compound	case	functional	quadrupole coupling eQVzz/h of ²⁷Al [MHz]	net spin on the atom (in its Voronoi cell) [electrons]
corundum (alumina)	calcium on the aluminum site complexed with germanium on the aluminum site, charge +1, spin 1/2, about C1 symmetry, nucleus: Al with 6 O at 1.84 to 1.98 Å, 1.87 Å from the atom with the most spin	DD-PBE0 on HSE06 geometries	-1.22	-0.005
wurtzite aluminum nitride	beryllium on the aluminum site complexed with germanium on the aluminum site, charge +1, spin 1/2, about C1 symmetry, nucleus: Al with 4 N at 1.86 to 1.90 Å, 1.89 Å from the atom with the most spin	DD-PBE0 on HSE06 geometries	4.78	-0.002